- bare anatase TiO$_{2}$(101) surface, reaction Ti* + NbCl5(g) → [1 Nb in Ti's place, with 1 Cl adsorbed]* + TiCl4(g) at a top Ti atom (originally bonded to 5 O), surface area of 1.55 nm² per cell: rev-vdW-DF2//r²SCAN+rVV10 (remark: not checked against measurements) ΔE$_{conv}$ -0.81 eV
- clean m-ZrO$_{2}$($\bar{1}$11), reaction Zr* + 2 GaCl3(g) → [2 Ga in Zr's place, with 2 Cl adsorbed]* + ZrCl4(g) at a top Zr atom (originally bonded to 6 O), surface area of 1.33 nm² per cell: rev-vdW-DF2//r²SCAN+rVV10 (remark: not checked against measurements) ΔE$_{conv}$ -0.52 eV